We ran rev-vdW-DF2 on the band of the symmetric C-H stretch of CH3 bonded to O (one mode per cell) at the reacting site after the step O-H* + Hf(MeCp)2Me(OMe) → O-Hf(MeCp)2(OMe)* + CH4 on Q³ α-cristobalite SiO2(101) surface (4.9 SiOH nm⁻²) (1.6 nm² supercell) (remark: not checked against measurements; the product may have lower forms) and found that its surface-normal component of the infrared intensity per cell is 22 km/mol.
When the band of the symmetric N-C stretch of CH3 bonded to N (mixed with the rock of CH3 bonded to N; one mode per cell) at the reacting site after the step O-H* + SiMe2(NMe2)2 → O-SiMe2(NMe2)* + HNMe2 on hydroxyl-terminated monoclinic HfO2(-111) with 2.3 terminal and 2.3 bridged OH per nm² (1.3 nm² supercell) is calculated with GGA-PBEsol (remark: not checked against measurements; the product may have lower forms; rough, from few k-points), the IR intensity per cell summed over both in-plane directions is 63 km/mol.
When the band of the Si-Si stretch of SiH3 bonded to Si (mixed with the motion of the slab's own bonds; Si-Si stretch of SiH2 bonded to two Si; one mode per cell) at the reacting site after the step Si2H6(g) → Si2H5* + H* (at two bonded surface atoms (bare Si and bare Si)) on otherwise H-saturated Si(110) surface (1.3 nm² supercell) is calculated with GGA-PBEsol (remark: not checked against measurements; the product may have lower forms; less sure, as it couples to atoms that were held), the surface-normal component of the infrared intensity per cell is 0.1 km/mol.
When the band of the torsion of CH3 bonded to three Ru (one mode per cell) at the reacting site before the step Me* + H* → CH4 (earlier: CH4 dissociates at a bond to H) on bare Ru(0001) (1.0 nm² cell) is calculated with r²SCAN+rVV10 (remark: not checked against measurements), the surface-normal component of the infrared intensity per cell is 0.0 km/mol.
We ran GGA-PBEsol on the band of the umbrella of CH3 bonded to N (mixed with the antisymmetric deformation of CH3 bonded to Si; 2 modes per cell) at the reacting site after the step N-H* + SiMe3(NMe2) → N-SiMe2(NMe2)* + CH4 on NH2/NH-terminated β-Si3N4(0001) (6.0 NH2 nm⁻², 6.0 NH nm⁻²) (1.5 nm² supercell) (remark: not checked against measurements; the product may have lower forms) and found that its surface-normal component of the infrared intensity per cell is 6.1 km/mol.
We ran GGA-PBEsol on the band of the bend of CH bonded to three Si (2 modes per cell) at the reacting site after the step SiH4(g) → SiH3* + H* (at an atom of a step's edge and the lower terrace's nearest (bare Si and bare C); with very narrow terraces) on otherwise H-covered 4H-SiC(000-1) with bilayer steps (2.6 nm² supercell) (remark: not checked against measurements; the product may have lower forms; rough, from few k-points) and found that its IR intensity per cell summed over both in-plane directions is 520 km/mol.
We ran GGA-PBEsol on the band of the rock of SiH2 bonded to Cl and O (mixed with the twist of SiH2 bonded to Cl and O; one mode per cell) at the reacting site after the step O-H* + SiH2Cl2 → O-SiH2Cl* + HCl on hydroxylated α-Al2O3(0001), with 15.3 bridging OH per nm² (1.4 nm² cell) (remark: not checked against measurements; the product may have lower forms) and found that its surface-normal component of the infrared intensity per cell is 3.6 km/mol.
When the band of the bend of OH bonded to Al (mixed with the Al-O stretch of OH bonded to Al; torsion of OH2 bonded to Al; the lower in wavenumber of 2 such; 7 modes per cell) on (0001) surface of AlN with three quarters of the outermost aluminum atoms bonded to OH and the remainder to H2O (1.0 nm² supercell) is calculated with GGA-PBEsol (remark: not checked against measurements; the slab has an unscreened polarization field), the surface-normal component of the infrared intensity per cell is 320 km/mol.